Computed values

Within r2SCAN with spin-orbit coupling, PtThTe2 [P3m1] is found to have a spin splitting at the valence edge in r2SCAN of 20 meV, a linear coefficient of the valence edge's spin splitting in r2SCAN of 0.15 eV Å, a share of Rashba's pattern in the valence edge's spins in r2SCAN of 0.00 %, a spin splitting at the conduction edge in r2SCAN of 124 meV and a valley splitting of the valence edge in r2SCAN of 0.000 meV.

Within r2SCAN with spin-orbit coupling, LaBi5O9 [Cm] is found to have a spin splitting at the valence edge in r2SCAN of 1 meV, a spin splitting at the conduction edge in r2SCAN of 45 meV, a linear coefficient of the conduction edge's spin splitting in r2SCAN of 0.21 eV Å, a share of Rashba's pattern in the conduction edge's spins in r2SCAN of 61 % and a share of the conduction edge's spins on one axis in r2SCAN of 78 %.